crystal  space group  method  result
triclinic C20H10Cl6O2  #2  r²SCAN+rVV10  mean Bader atomic volume of carbon 9.5 Å³; mean Bader atomic volume of hydrogen 6.1 Å³; mean Bader atomic volume of oxygen 17.9 Å³; mean Bader atomic volume of chlorine 28.8 Å³
tetragonal Au3CaSi  #129  r²SCAN  mean Bader atomic volume of calcium 14.2 Å³; mean Bader atomic volume of gold 24.8 Å³; mean Bader atomic volume of silicon 13.2 Å³
monoclinic RbC4O3SF9  #14  r²SCAN+rVV10  mean Bader atomic volume of rubidium 25.0 Å³; mean Bader atomic volume of carbon 3.8 Å³; mean Bader atomic volume of oxygen 16.5 Å³; mean Bader atomic volume of sulfur 4.8 Å³; mean Bader atomic volume of fluorine 14.5 Å³
tetragonal MgSr2  #123  r²SCAN  mean Bader atomic volume of strontium 37.4 Å³; mean Bader atomic volume of magnesium 55.7 Å³
tetragonal MgCaSrBa  #99  r²SCAN  mean Bader atomic volume of barium 40.5 Å³; mean Bader atomic volume of strontium 29.6 Å³; mean Bader atomic volume of calcium 59.8 Å³; mean Bader atomic volume of magnesium 53.3 Å³
CaCu6Sn6  Immm  r²SCAN  mean Bader atomic volume of calcium 13.7 Å³; mean Bader atomic volume of copper 14.5 Å³; mean Bader atomic volume of tin 23.2 Å³
orthorhombic Ir3Ca2Ge5  #72  r²SCAN  mean Bader atomic volume of calcium 13.1 Å³; mean Bader atomic volume of iridium 23.1 Å³; mean Bader atomic volume of germanium 17.1 Å³
monoclinic AgRuS2O8  #12  r²SCAN  mean Bader atomic volume of silver 19.6 Å³; mean Bader atomic volume of ruthenium 11.9 Å³; mean Bader atomic volume of sulfur 3.7 Å³; mean Bader atomic volume of oxygen 13.9 Å³
trigonal CrInPbCl6  #149  r²SCAN+U+rVV10  mean Bader atomic volume of lead 24.8 Å³; mean Bader atomic volume of indium 30.5 Å³; mean Bader atomic volume of chromium 9.3 Å³; mean Bader atomic volume of chlorine 31.6 Å³
Na2CeCo3F12  R-3m  r²SCAN+U  mean Bader atomic volume of sodium 9.4 Å³; mean Bader atomic volume of cerium 16.0 Å³; mean Bader atomic volume of cobalt 11.0 Å³; mean Bader atomic volume of fluorine 15.3 Å³
orthorhombic CH4N3Rb  #62  r²SCAN+rVV10  mean Bader atomic volume of rubidium 24.8 Å³; mean Bader atomic volume of carbon 4.5 Å³; mean Bader atomic volume of nitrogen 15.8 Å³; mean Bader atomic volume of hydrogen 3.0 Å³
hexagonal Sn3Pt2NiLa3  #189  r²SCAN  mean Bader atomic volume of lanthanum 21.4 Å³; mean Bader atomic volume of nickel 16.6 Å³; mean Bader atomic volume of platinum 27.4 Å³; mean Bader atomic volume of tin 25.0 Å³
monoclinic Ga3AsTeSe2  #8  r²SCAN+rVV10  mean Bader atomic volume of gallium 16.1 Å³; mean Bader atomic volume of arsenic 28.7 Å³; mean Bader atomic volume of tellurium 35.8 Å³; mean Bader atomic volume of selenium 32.6 Å³
tetragonal Ga5RhLi  #123  r²SCAN  mean Bader atomic volume of lithium 3.4 Å³; mean Bader atomic volume of rhodium 20.1 Å³; mean Bader atomic volume of gallium 17.9 Å³
tetragonal Ni14CrTa  #123  r²SCAN  mean Bader atomic volume of tantalum 12.1 Å³; mean Bader atomic volume of chromium 9.7 Å³; mean Bader atomic volume of nickel 11.0 Å³
monoclinic Au2MgCa8  #12  r²SCAN  mean Bader atomic volume of calcium 20.9 Å³; mean Bader atomic volume of magnesium 75.4 Å³; mean Bader atomic volume of gold 64.1 Å³
monoclinic In4KS5Cl  #11  r²SCAN  mean Bader atomic volume of potassium 20.9 Å³; mean Bader atomic volume of indium 18.3 Å³; mean Bader atomic volume of sulfur 28.9 Å³; mean Bader atomic volume of chlorine 29.4 Å³
cubic Zn23Gd6  #225  r²SCAN  mean Bader atomic volume of gadolinium 20.3 Å³; mean Bader atomic volume of zinc 16.5 Å³
C8H24F6N7NiP  P-1  r²SCAN+rVV10  mean Bader atomic volume of nickel 9.3 Å³; mean Bader atomic volume of carbon 8.0 Å³; mean Bader atomic volume of phosphorus 2.1 Å³; mean Bader atomic volume of nitrogen 11.2 Å³; mean Bader atomic volume of hydrogen 5.8 Å³; mean Bader atomic volume of fluorine 14.4 Å³
triclinic Mg2Se3O8  #2  r²SCAN  mean Bader atomic volume of magnesium 4.9 Å³; mean Bader atomic volume of selenium 14.6 Å³; mean Bader atomic volume of oxygen 14.5 Å³
orthorhombic In2Au8Cu  #71  r²SCAN  mean Bader atomic volume of copper 11.5 Å³; mean Bader atomic volume of gold 19.6 Å³; mean Bader atomic volume of indium 17.4 Å³
monoclinic NiCaF4  #15  r²SCAN+U  mean Bader atomic volume of calcium 11.3 Å³; mean Bader atomic volume of nickel 9.2 Å³; mean Bader atomic volume of fluorine 13.5 Å³
orthorhombic CuCaBaSi3  #69  r²SCAN  mean Bader atomic volume of barium 25.7 Å³; mean Bader atomic volume of calcium 15.5 Å³; mean Bader atomic volume of copper 20.5 Å³; mean Bader atomic volume of silicon 25.3 Å³
P2H4I3  C2/c  r²SCAN+rVV10  mean Bader atomic volume of phosphorus 18.1 Å³; mean Bader atomic volume of hydrogen 9.5 Å³; mean Bader atomic volume of iodine 44.3 Å³